DFT results

- RbNaO in #216: MVS mean electron mass 0.38 m_e